DFT results

| formula | system | method | theoretical ε(lowest unoccupied) − ε(highest occupied) [eV] |
|---|---|---|---|
| monoclinic arsenic tritelluride | Mo atom occupying an As lattice site (6-fold site), 12.5% Mo doping | rMS-RPBEl | 0.152 |